Calculated properties

reactant-side complex (gas-phase ligand exchange, MoO2Br2 + Ga(CH3)3 → MoO2(CH3)Br + Ga(CH3)2Br), singlet / ωB97X-D3(BJ) / Ga-Br distance (bond that the reaction forms): 4.87 Å / Ga-Br Mayer bond order (bond that the reaction forms): 0.00